- InGaZnO<sub>4</sub> quenched into the amorphous state at 3 K ps⁻¹, In atom (neighbours O at 2.07, 2.13, 2.19, 2.22, 2.25 and 2.36 Å; nearest metal Ga at 3.17 Å; 2.63 Å from the defect) at interstitial H (charge +1; as a hydroxyl; nearest metals Zn at 2.4 Å, In at 2.6 Å, In at 2.7 Å, In at 2.8 Å and In at 2.8 Å): HSE06 on r2SCAN geometries (remark: such values missed their lab check, which had only other elements; a learned potential made the glass; the sign means little, as η is near 1) quadrupole coupling C_Q of ¹¹⁵In -223 MHz, field-gradient asymmetry η 0.93